Simulation summary

- amorphous phase of InGaZnO4 (3 K/ps quench), Zn atom (bonded to 4 O; 3.23 Å from the defect) at an O vacancy holding one H (charge -1; as H on metal; the missing O was bonded to 1 Ga and 3 Zn; nearest metals Zn at 2.0 Å, Ga at 2.0 Å, In at 2.1 Å, Zn at 2.8 Å and Ga at 2.9 Å): DFT (r2SCAN) (remark: such values missed their lab check; a learned potential made the glass; metals trap two of the electrons, and in HSE06 such forms are almost never as stable as charge +1) QCC C_Q for Zn-67 14.7 MHz, η_Q 0.18